Simulation summary

At the r2SCAN+rVV10 level, NTaW in #129 shows a volume of 12.3 Å³/atom.

According to HSE06+D3, Lu2S5Sn2 in #164 has a volume of 23.3 Å³/atom.